Computed values

Within r2SCAN, substitutional Al on an Ga site near the amorphous Al2O3/amorphous InGaZnO4 interface (6.3 Å from interface 1 on the amorphous InGaZnO4 side) (remark: one site in one model; shallow levels aren't counted) is found to have a lowest-formation-energy charge state across the whole amorphous InGaZnO4 band gap of 0.00 e.